Simulation summary

formula; system; method; remark; result
amorphous HfO2 with 6.7 OH per nm²; reaction O-H* + LaCp3 → O-La(C5H5)2* + CpH (LaCp3 = tris(cyclopentadienyl)lanthanum), 1.19 nm² cell; ωB97M-V//r2SCAN+rVV10; "not checked against measurements; one patch of a glass that a learned potential made"; "reaction energy from the separated reactants to the adsorbed products -1.94 eV; ΔE_r for non-interacting reactants going to non-interacting products -1.38 eV; gaseous product desorption energy 0.56 eV"
Si(100)-(2×1):NH₂,H (one pair per dimer, NH₂ confined to one side of the dimer row); "reaction N-H* + Ru(EtCp)2 → N-Ru(EtCp)* + EtCpH (Ru(EtCp)2 = bis(ethylcyclopentadienyl)ruthenium) at a full inhibitor layer of butanethiol (bound by BuSH + NH2* → C4H9S* + NH3; 3.4 per nm²), less one molecule per cell,, 1.18 nm² supercell"; rev-vdW-DF2//r2SCAN+rVV10; not checked against measurements; "transition-state energy relative to the separated reactants 2.23 eV; reaction energy from the separated reactants to the adsorbed products 1.59 eV; ΔE_r for non-interacting reactants going to non-interacting products 1.66 eV"
clean (111) facet of Pt; "reaction MoO2Cl2 → MoO2Cl* + Cl* at a full inhibitor layer of butylphosphonic acid (bound by BuPO3H2 → PC4H10O3* + ½ H2; 4.8 per nm²), less one molecule per cell,, 1.67 nm² supercell"; r2SCAN+rVV10; "not checked against measurements; the reference layer relaxed to a lower form"; reaction energy from the separated reactants to the adsorbed products -1.56 eV
clean (111) facet of Rh; "reaction Hf(NMe2)4 → Hf(NMe2)3* + NMe2* (Hf(NMe2)4 = tetrakis(dimethylamido)hafnium) at a full inhibitor layer of butanethiol (bound by BuSH → C4H9S* + ½ H2; 7.0 per nm²), less one molecule per cell,, 0.99 nm² supercell, gas pressure 10 Pa"; transition-state theory on optB88-vdW//r2SCAN+rVV10; "not checked against measurements; a surface atom is drawn up, over an unknown barrier; from a constrained structure, not a true saddle; its electronic state is in doubt; r2SCAN+rVV10's magnetism here may be an artefact; the final products' energy is unknown; the reference layer relaxed to a lower form; with estimated vibrations"; "log10 of the net rate per site in s⁻¹ at 150 °C, for this reaction in the absence of competing ones -68.8; log10 of the net rate per site in s⁻¹ at 250 °C, for this reaction in the absence of competing ones -56.9; log10 of the net rate per site in s⁻¹ at 350 °C, for this reaction in the absence of competing ones -48.9"
clean (0001) facet of Ru; "reaction Ru(tmm)(CO)3 → C7H5O3Ru* + H* (by C-H scission; Ru(tmm)(CO)3 = tricarbonyl(trimethylenemethane)ruthenium) at a full inhibitor layer of phenol (bound by phenol → C6H5O* + ½ H2; 2.5 per nm²), 1.57 nm² supercell, gas pressure 10 Pa"; transition-state theory on optB88-vdW//r2SCAN+rVV10; "not checked against measurements; with estimated vibrations"; log10 of the surface reaction rate constant relative to the adsorbed state, k in s⁻¹, T = 250 °C -10.2
c(2×2)-Cl phase on Cu(100), half a monolayer in the fourfold hollow sites; reaction RuO4 → RuO3(Cl)* + O* (insertion of its Ru=O into the surface's bond to Cl, with what it took from the surface in brackets, in which further bonds part too), 1.01 nm² supercell; r2SCAN+rVV10; "not checked against measurements; other bonds change too"; reaction energy from the separated reactants to the adsorbed products -0.90 eV
hydroxylated hexagonal La2O3(0001), with 10.0 OH per nm²; "HfCl4 adsorbed on a full inhibitor layer of butanethiol (bound by BuSH + OH* → C4H9S* + H2O; 5.8 per nm²), less one molecule per cell,, 1.20 nm² cell, gas at 10 Pa"; transition-state theory on optB88-vdW//r2SCAN+rVV10; "not checked against measurements; the slab has a lower form; the surface has many forms, and lower ones may exist; with estimated vibrations"; log10 θ_mol,eq (fractional, non-reactive) at 250 °C -6.2
a-SiO₂ (4.1 OH/nm²); "tricarbonyl(trimethylenemethane)ruthenium adsorbed on a full inhibitor layer of phenol (bound by phenol + OH* → C6H5O* + H2O; 4.1 per nm²), 1.45 nm² supercell"; optB88-vdW//r2SCAN+rVV10; "not checked against measurements; one patch of a glass that a learned potential made; the slab has a lower form"; adsorption energy for molecular (undissociated) adsorption, negative if favorable -0.73 eV
amorphous Al2O3 with 7.2 OH per nm²; reaction Ru(dmpd)2 → Ru(dmpd)* + dmpd* (Ru(dmpd)2 = bis(2,4-dimethylpentadienyl)ruthenium), 2.22 nm² cell, gas at 10 Pa; transition-state theory on HSE06-D3(BJ)//r2SCAN+rVV10; "r2SCAN+rVV10 missed its lab check on sticking probabilities; a higher saddle may lie on the way; an approximate top, which may be no true saddle; one patch of a glass that a learned potential made; other bonds change too; the slab has a lower form; with estimated vibrations"; log10 of the surface reaction rate constant relative to the adsorbed state, k in s⁻¹, T = 250 °C -13.8
clean (110) facet of Mo; "reaction [O]* + MoO2Cl2 → Cl* + [O]MoO2Cl* at a full inhibitor layer of butanoic acid (bound by nPrCOOH → C4H7O* + O* + ½ H2; 3.9 per nm²), 1.54 nm² supercell"; rev-vdW-DF2//r2SCAN+rVV10; "not checked against measurements; what leaves is a radical"; ΔE_r for non-interacting reactants going to non-interacting products 3.25 eV
amorphous WO₃ surface bearing 4.1 OH groups per square nanometer, a model of the native oxide on W metal; "reaction C4H10O3P* + H* → BuPO3H2 at a full inhibitor layer of butylphosphonic acid (bound by BuPO3H2 + OH* → PC4H10O3* + H2O; 1.4 per nm²), 1.46 nm² supercell"; ωB97M-V//r2SCAN+rVV10; "r2SCAN+rVV10 missed its lab check on layers' densities and losses; one patch of a glass that a learned potential made; the reference surface relaxed to a lower form"; "activation energy E_a 0.22 eV; reaction energy to the adsorbed products 0.18 eV; ΔE_rxn to the separated products 2.66 eV; gaseous product desorption energy 2.48 eV"
clean TiN(100); "Mo(CO)6 adsorbed on a full inhibitor layer of N,N-dimethylaniline (bound by PhNMe2 → C8H10N* + ½ H2; 2.2 per nm²), 1.78 nm² supercell"; optB88-vdW//r2SCAN+rVV10; not checked against measurements; adsorption energy for molecular (undissociated) adsorption, negative if favorable -0.60 eV
β-Si₃N₄(0001) with Cl and NH coverages of 6.0 and 6.0 nm⁻²; reaction MoCl5 → MoCl4(Cl)* + Cl* (in which the surface's Si-Cl bond parts, with what it took from the surface in brackets), 1.50 nm² supercell, gas pressure 10 Pa; transition-state theory on HSE06-D3(BJ)//r2SCAN+rVV10; r2SCAN+rVV10 missed its lab check on sticking probabilities; "Arrhenius E_a of the reaction from the adsorbed state at 250 °C 1.84 eV; log10 of the surface reaction rate constant relative to the adsorbed state, k in s⁻¹, T = 250 °C -6.0; lg(k_rev/s⁻¹), T = 250 °C -5.7; log10 of the probability of reaction per gas-surface collision at 250 °C -18.6"
disordered RuO₂/Ru(0001) with 3.8 OH nm⁻², a stand-in for ruthenium's native oxide; reaction O-H* + Zr(NMe2)4 → O-Zr(NMe2)3* + HNMe2 (Zr(NMe2)4 = tetrakis(dimethylamido)zirconium), 1.57 nm² supercell, gas pressure 10 Pa; transition-state theory on rev-vdW-DF2//r2SCAN+rVV10; "not checked against measurements; its electronic state is in doubt; one patch of a glass that a learned potential made"; "−k_B d ln k_des/d(1/T) of the gaseous product at 250 °C 1.12 eV; log10[k_des(product) (s⁻¹)] at 250 °C 7.1"
H/Si₀.₅Ge₀.₅(100)-(2×1) (two H per dimer, one on each atom); MoCl5 adsorbed, 1.22 nm² supercell; transition-state theory on HSE06-D3(BJ)//r2SCAN+rVV10; "not checked against measurements; one random arrangement of the alloy"; "activation energy for molecular desorption from the Arrhenius equation at 250 °C 0.97 eV; lg(k_des/s⁻¹), molecular desorption, T = 150 °C 5.0; lg(k_des/s⁻¹), molecular desorption, T = 250 °C 7.2; lg(k_des/s⁻¹), molecular desorption, T = 350 °C 8.7; lg(k_des/s⁻¹), molecular desorption, T = 450 °C 9.8"
wz-CoO(0001) with 5.7 bridging OH nm⁻², as a model of the native oxide on cobalt; "reaction O-H* + MoO2Cl2 → O-MoO2Cl* + HCl at a full inhibitor layer of butylphosphonic acid (bound by BuPO3H2 → PC4H10O3* + H*; 2.8 per nm²), less one molecule per cell,, 1.40 nm² supercell, gas pressure 10 Pa"; transition-state theory on rev-vdW-DF2//r2SCAN+rVV10; "not checked against measurements; this method nearly closes the oxide's gap; with estimated vibrations"; "Arrhenius E_a of the reaction from the adsorbed state at 400 °C 0.68 eV; log10 of the surface reaction rate constant relative to the adsorbed state, k in s⁻¹, T = 400 °C 7.3; lg(k_rev/s⁻¹), T = 400 °C 11.5; log10 of the probability of reaction per gas-surface collision at 400 °C 0.0"